Calculated properties

At the PBEsol+SOC level, a (010) thin film of CN (approximately 11 Å thick, with Si on the outermost C sites) shows a work function of 5.27 eV.

According to LDA, the (010) face of SrPt$_{2}$As$_{2}$ (P2$_{1}$/c, monoclinic) (thickness t = 6.7 Å) has a work function of 4.21 eV.